First-principles data

Calculations on the (100) surface of YNi2Si2 (space group I4/mmm) (4.0 Å film) with LDA yield a surface energy of 2.14 J/m^2.
With PBEsol, we obtain for a sheet of CrCl3 a cell length a of 5.924 Å, a mean NN distance of 2.323 Å, an out-of-plane distance between the outermost atoms of 2.642 Å and an average distance from Cl to its 2 nearest neighbors of 2.323 Å.
Calculations on the (10-11) surface of Mo2N (space group R-3m) (4.9 Å film) with PBEsol yield a surface energy of 2.42 J/m^2.
Calculations on SnSi4GeC6 (space group #8) with r2SCAN yield a CBM effective mass of 0.31 mₑ.
With PBEsol, we obtain for the (001) surface of ScAlO3 (space group C2/m) (5.8 Å film) a CBM depth below vacuum of 3.26 eV.
With r2SCAN+rVV10, we obtain for CaPb3 (space group #221) (remark: doubtful) a DOS near E_F (about ±0.4 eV) of 0.423 states/eV per atom.
As measured, AlAs (F-43m) has an ionisation energy of 6 eV. With RPBE, we obtain for the (11-20) surface of wurtzite aluminum arsenide (space group #186) (12.1 Å film) an ionisation energy of 5.23 eV.
With PBE+rVV10L, we obtain for a two-dimensional crystal of GaAsP2Se6 (space group #146) (4 layers) (remark: doubtful) an ionisation energy of 4.97 eV.
With PBEsol, we obtain for a neutral As vacancy (site 2 of 3) in GaAl3PAs3 (space group R3m) (32-atom cell, from the pure elements) (remark: doubtful: it includes the strain energy of another functional's geometry) a formation enthalpy of 3.87 eV.
Calculations on a two-dimensional crystal of CrNbS4 (space group #8) (2 layers) with PBE yield a total magnetic moment per atom of 0.14 Bohr magnetons per atom.
Calculations on an As_Se center in ordered SnS1.5Se0.5 (space group #44) (1 in 4) with PBEsol yield an energy of substitution of 1.53 eV.
Calculations on a Bi_Te center in cadmium telluride (1 in 16) with r2SCAN yield a largest on-site spin moment of 0.180 Bohr magnetons.